Calculations on L21 AlTaFe<sub>2</sub> with DFT (PBE) yield a K<sub>0</sub> of 221 GPa.

With DFT (r2SCAN), we obtain for MgScGe [P-62m] a K<sub>0</sub> of 76 GPa.

With r²SCAN+rVV10, we obtain for Tl2HfCl6 [Fm-3m] a K<sub>0</sub> of 23 GPa.

Calculations on TlSbTe<sub>2</sub> [P-1] with r²SCAN+rVV10 yield a K<sub>0</sub> of 22 GPa.

With r²SCAN+rVV10, we obtain for K6Si2OS6 [P21/c] a K<sub>0</sub> of 26 GPa.

Calculations on In<sub>4</sub>IrBa [Pmma] with DFT (r2SCAN) yield a K<sub>0</sub> of 55 GPa.

Calculations on OsThGe<sub>3</sub> [I4mm] with DFT (r2SCAN) yield a K<sub>0</sub> of 123 GPa.

With DFT (r2SCAN), we obtain for SrB4O7 [C2] a K<sub>0</sub> of 171 GPa.